DFT results

TaNb3C2N2 (Pmm2, no. 25), biaxial ε∥ = -2.25%, (100) plane by GGA-PBE → cell parameter a 3.100 angstrom, lattice parameter b 5.333 angstrom, c-axis lattice parameter 5.143 angstrom, density 9.992 g/cm^3, mean distance to the closest neighbouring atom 2.178 angstrom, shortest center-to-vertex distance in the C coordination polyhedron 2.177 angstrom
BC2N (Pmm2) by GGA-PBE → calculated minimum direct band gap 1.876 eV
Zr5CP4 (R-3m), at 6 GPa by PET-OMat-S (machine-learned potential) → mean atomic volume 16.7 Å^3/atom
K2NaAlF6 (Fm-3m), +1.5% biaxial strain in the (111) plane by GGA-PBEsol → average electron effective mass 0.54 m₀